formula; system; theory; remark; result
amorphous HfO2 with 6.7×10¹⁴ OH/cm²; "reaction O-H* + Hf(NMe2)4 → O-Hf(NMe2)3* + HNMe2 (Hf(NMe2)4 = tetrakis(dimethylamido)hafnium) at a full inhibitor layer of (dimethylamino)dimethyl(3,3,3-trifluoropropyl)silane (bound by SiMe2(C2H4CF3)(NMe2) + H* → SiC5H10F3* + C2H7N; 1.7 per nm²), 1.19 nm² of surface per supercell"; r2SCAN+rVV10; "a surface atom is drawn up, over an unknown barrier; one patch of a glass that a learned potential made"; "Bader partial charge on the reacting O atom in the transition-state structure -1.34 e; Bader partial charge on the reacting H atom in the transition-state structure 0.56 e; Bader partial charge on the reacting Hf atom in the transition-state structure 2.48 e; Bader partial charge on the reacting N atom in the transition-state structure -1.25 e"
methylated amorphous SiO2 with 2.8 × 10¹⁴ Si-CH3/cm² and 1.4 × 10¹⁴ OH/cm² (SiOCH model); "reaction [C2H3O2]* + Ru(acac)2(CO)2 → [C2H3O2]Ru(acac)2(CO)* + CO (Ru(acac)2(CO)2 = bis(acetylacetonato)dicarbonylruthenium) at a full inhibitor layer of acetic acid (bound by AcOH + OH* → C2H3O2* + H2O; 0.7 per nm²), 1.45 nm² of surface per supercell"; r2SCAN+rVV10; "one patch of a glass that a learned potential made; the slab may have a lower form"; "Bader partial charge on the reacting O atom in the transition-state structure -1.19 e; Bader partial charge on the reacting Ru atom in the transition-state structure 1.38 e; Bader partial charge on the reacting C atom in the transition-state structure 1.19 e"
bare W(110) surface; "reaction [C4H10O3Si]H* + Hf(NMe2)4 → [C4H10O3Si]Hf(NMe2)3* + HNMe2 (Hf(NMe2)4 = tetrakis(dimethylamido)hafnium) at a full inhibitor layer of butyltrihydroxysilane (bound by Si(nBu)(OH)3 → SiC4H11O3* + ½ H2; 5.4 per nm²), less one molecule per cell,, 1.48 nm² of surface per supercell"; r2SCAN+rVV10; the reference layer relaxed to a lower form; "Bader partial charge on the reacting O atom in the transition-state structure -1.59 e; Bader partial charge on the reacting H atom in the transition-state structure 0.51 e; Bader partial charge on the reacting Hf atom in the transition-state structure 2.40 e; Bader partial charge on the reacting N atom in the transition-state structure -1.23 e"
β-Si3N4(0001) with 6.0 OH and 6.0 NH per nm², carrying the product of O-H* + Ru(EtCp)(dmpd) → O-Ru(EtCp)* + Hdmpd; reaction Ru(EtCp)* + H2 → RuH(EtCp)* + H* (with that H on an atom that held the fragment), 1.50 nm² cell; r2SCAN+rVV10; "the reference surface relaxed to a lower form; the slab has a lower form"; "Bader partial charge on the reacting O atom in the transition-state structure -1.41 e; Bader partial charge on the reacting Ru atom in the transition-state structure 0.64 e"